## BaCaSiS4 (Pnma, no. 62)
r2SCAN results
ΔH_f: -1.78 eV/atom

## ditellurium iodide (C2/m, no. 12)
rev-vdW-DF2 results
ΔH_f: -0.01 eV/atom

## Ca2InN (Cmcm)
r2SCAN+rVV10 results
ΔH_f: -0.87 eV/atom

## MgZrAs2 (I41/amd, no. 141)
r2SCAN results
ΔH_f: -0.96 eV/atom